Calculated properties

crystal; space group; functional; orientationally averaged coefficient of linear thermal expansion αL at 300 K from fully quasiharmonic r²SCAN calculations [ppm/°C]; fraction of the positive contribution to thermal expansion canceled by modes with negative Grüneisen parameters at 300 K (r2SCAN) [%]
Mn2BN; P-6m2; r²SCAN; 6.4; 0.00